First-principles data

monoclinic (P21/c) Hf0.5Zr0.5O2 with La on 6.25% of the cation sites and compensating vacancies on 1.56% of the O sites, clamped to the polar phase's (001) plane at +2% biaxial strain, in its own lowest orientation, one quasi-random Hf15Zr15La2O63 cell; r²SCAN+rVV10; density (ρ): 7.799 g/cc; effective polar phonon wavenumber: 326 cm⁻¹
solid Al(C11H13N2O)(Me)2 (C11H13N2O has SMILES CC([O-])=CC(C)=NCc1ccccn1), molecular crystal, space group Pnma, 4 formula units per primitive cell; rev-vdW-DF2; D_calc: 1.234 g/cc; shortest unit-cell edge: 7.283 Å; median(a, b, c): 7.610 Å; longest cell axis length: 23.927 Å
GaN (wurtzite), Sc content 50% of cation sites, stress-free, one quasi-random Ga24Sc24N48 cell; r²SCAN+rVV10; density (ρ): 4.690 g/cc; effective polar phonon frequency perpendicular to c: 536 cm⁻¹; effective polar phonon frequency along c: 423 cm⁻¹
monoclinic (P21/c) ZrO2 with Y on 6.25% of the cation sites, compensating vacancies on 1.56% of the O sites and uncompensated vacancies on 3.12% of the O sites, stress-free, one quasi-random Zr30Y2O61 cell; r²SCAN+rVV10; density (ρ): 5.707 g/cc; effective polar phonon wavenumber: 350 cm⁻¹
tetragonal (P42/nmc) HfO2 doped with W on 6.25% of the cation sites and charge-compensating vacancies on 3.12% of the cation sites, stress-free, one quasi-random Hf29W2O64 cell; r²SCAN+rVV10 (remark: the tetragonal cell is distorted, and is tetragonal only on average); density (ρ): 10.217 g/cc
wz-Al0.75Sc0.25N:Ca,Ti with 8.33% Ca and 8.33% Ti as percentages of all cation sites, stress-free, one quasi-random Al28Sc12Ti4Ca4N48 cell; r²SCAN+rVV10; density (ρ): 3.386 g/cc; effective polar phonon frequency perpendicular to c: 584 cm⁻¹; effective polar phonon frequency along c: 468 cm⁻¹
amorphous Ta39Al14N47, without spin; RPBE on rescaled r²SCAN cells (remark: not checked against measurements; a learned potential made the glass); mass per unit volume: 10.70 g/cc
wz-AlN:Zn,Si with 8.33% Zn and 8.33% Si as percentages of all cation sites, (0001) film at -3% biaxial strain, one quasi-random Al40Zn4Si4N48 cell; r²SCAN+rVV10; density (ρ): 3.704 g/cc; effective polar phonon frequency perpendicular to c: 705 cm⁻¹; effective polar phonon frequency along c: 652 cm⁻¹
solid C2H8ClNOSi (SMILES C[N+]1(C)O[SiH2-]1Cl), molecular crystal, space group P-1, 2 formula units per primitive cell; rev-vdW-DF2; D_calc: 1.380 g/cc; lowest zone-centre optical phonon wavenumber: 53 cm⁻¹
tungsten carbide [P-6m2], silicon atoms randomly occupying tungsten lattice sites, 5.9 per 100 lattice sites, or 12% of the W sites; DFT (PBEsol) (remark: some light atoms bonded to each other); D_calc: 14.4 g/cc; ΔV/V0 vs. the defect-free crystal with equal site count (uncertainty ≥ 0.5 percentage points): -0.7 %
titanium disilicide [Cmcm], silicon atoms randomly occupying titanium lattice sites, 3.0 per 100 lattice sites, or 9% of the Ti sites; DFT (PBEsol) (remark: many defects may have changed form on relaxing); D_calc: 4.02 g/cc; ΔV/V0 vs. the defect-free crystal with equal site count (uncertainty ≥ 0.5 percentage points): 0.9 %
polar o-ZrO2 with 6.25% of the cations replaced by Ga and 1.56% of the O sites left vacant as compensation, (111) film at -1% biaxial strain, one quasi-random Zr30Ga2O63 cell; r²SCAN+rVV10 (remark: the polar phase is strongly distorted); density (ρ): 6.004 g/cc; effective polar phonon wavenumber: 259 cm⁻¹
cobalt disilicide [Fm-3m], vacancies created by randomly removing Si atoms, 5.8 per 100 lattice sites, or 9% of the Si sites; DFT (PBEsol); D_calc: 5.05 g/cc; ΔV/V0 vs. the defect-free crystal with equal site count (uncertainty ≥ 0.5 percentage points): -3.4 %
polar o-HfO2 with 6.25% of the cations replaced by Ca and 3.12% of the O sites left vacant as compensation, (111) film at 0% biaxial strain, one quasi-random Hf30Ca2O62 cell; r²SCAN+rVV10; density (ρ): 9.963 g/cc; effective polar phonon wavenumber: 304 cm⁻¹
Hf0.5Zr0.5O2 with the tetragonal P42/nmc structure, clamped to the polar phase's (111) plane at 0% biaxial strain, in its own lowest orientation, one quasi-random Hf16Zr16O64 cell; r²SCAN+rVV10; density (ρ): 8.317 g/cc; effective polar phonon wavenumber: 176 cm⁻¹
monoclinic (P21/c) HfO2 with Cr on 18.8% of the cation sites and compensating vacancies on 4.69% of the O sites, stress-free, one quasi-random Hf26Cr6O61 cell; r²SCAN+rVV10; density (ρ): 9.149 g/cc; effective polar phonon wavenumber: 349 cm⁻¹